- rhombohedral ordered TiNCl0.5Br0.5 (space group R3m, No. 160): PET-OMat-S+D3(BJ) (machine-learned potential) elastic constant C44 2.00 GPa, Poisson's ratio (Hill average) 0.358
- hexagonal N2WZr (space group P-6m2, No. 187), (11-20) face, 5.5 Å thin film: BLYP density of states within about 0.2 eV of the Fermi level 0.212 states/eV per atom
- LiCrPBr (space group P3m1), (11-20) surface, 5.3 Å film: PBEsol mean distance to the nearest neighbour 2.348 Å, distance between the film's outermost nuclei 4.649 Å, shortest distance between two atoms 2.203 Å
- tetragonal AlCoNbRu (space group P4mm, No. 99), (110) face, 8.7 Å thin film: PBE calculated band gap 0.00 eV
- HfZr2S6, neutral Zr vacancy in a sheet, 27-atom cell, from the pure elements: PET-MAD-S 1.6 (machine-learned potential) defect formation energy 7.94 eV
- Sc4InN5 (space group Immm), (010) surface, 6.8 Å film: LDA calculated smallest direct gap 0.748 eV
- Sn2GePb (space group P3m1): r²SCAN calculated band gap 0.00 eV
- CdSiCS (space group P3m1): PET-OMAD-S (machine-learned potential) energy of formation 0.04 eV/atom
- tetragonal CaF4Zn (space group I41/a, No. 88), (001) face, 8.4 Å thin film: PET-MAD-S 1.6 (machine-learned potential) surface energy 0.62 J/m2
- InAlO3 (space group Imma): WC (remark: doubtful: it includes the strain energy of another functional's geometry) energy of formation -2.28 eV/atom
- trigonal HgTe (mercury telluride) (space group P3221, No. 154), substitutional zinc impurity at the mercury site, sublattice concentration 1/12: PBE+D4 calculated widest gap near the Fermi level 0.596 eV, calculated gap between filled and empty levels 0.596 eV; vs observed: undoped HgTe (phase not stated): band gap = 0.0 eV (zero-gap material)
- orthorhombic B2CoFe3 (space group Fmm2, No. 42), (110) face, 3.6 Å thin film: PBE net moment 1.33 μB/atom
- tetragonal tin monoxide, sheet, 3 layers thick: PBE+D3(BJ) cleavage energy 0.58 J/m2
- hexagonal ordered Si0.5Ge0.5 (space group P63mc, No. 186), neutral lithium in an interstitial position, 32-atom host supercell, Si-rich regime: WC (remark: doubtful: it includes the strain energy of another functional's geometry) defect formation energy 0.07 eV
- monoclinic ordered In0.2Ga0.4Al0.4As (space group Cm, No. 8), (010) face, 8.2 Å thin film: PBE+D3 ionization energy 5.13 eV
- InGa2AlSb4 (space group P3m1): PBEsol (remark: doubtful) elastic constant C44 20.40 GPa, Poisson's ratio (Hill average) 0.290, Vickers hardness (empirical estimate) 3.566 GPa, longitudinal speed of sound in a polycrystal 3.891 km/s, transverse speed of sound in a polycrystal 2.116 km/s, elastic Debye temperature 225.6 K
- HfWN2 (space group P3), neutral Hf vacancy (3-fold site), 36-atom cell, from the pure elements: PET-MAD-S 1.6 (machine-learned potential) defect formation energy 4.53 eV
- monoclinic ordered Hf0.5Zr0.5O2 (space group P21/m, No. 11), (010) face, 7.1 Å thin film: LDA (remark: doubtful: it includes the strain energy of another functional's geometry) surface energy 1.67 J/m2
- tetragonal ordered Hf0.75Zr0.25O2 (space group I-42m, No. 121), neutral oxygen interstitial, 24-site supercell: HSE06@PBE calculated widest gap near the Fermi level 6.183 eV, calculated gap between filled and empty levels 6.183 eV
- cubic ZrNF (zirconium nitride fluoride) (space group F-43m, No. 216), (110) face, 9.1 Å thin film: PBEsol ionization energy 4.91 eV
- monoclinic PtS2Se2Sn (space group C2/m, No. 12): SevenNet-0+D3(BJ) (machine-learned potential) volume 22.0 Å³/atom
- titanium dioxide-II (space group Pbcn, No. 60), (100) face, 9.1 Å thin film: revTPSS ionization energy 7.79 eV; vs observed: TiO2 (anatase, I41/amd): ionisation energy = 7.3 eV (valence band maximum relative to vacuum)
- rock-salt lanthanum monosulfide: PBEsol density of states within about 0.4 eV of the Fermi level 0.515 states/eV per atom
- tetragonal AlGa2P3 (space group I-4m2, No. 119), (100) face, 3.9 Å thin film: PBEsol+D3(BJ) electron affinity 3.79 eV